Formula & Space group & Method & Mass per unit volume [g/cm³] & Energy above the convex hull of competing phases [meV atom⁻¹] & Electronic DOS g(EF) [per eV per atom] \\
\hline
PrRuSi & #129 & r2SCAN & 7.14 & -38 & 0.65 \\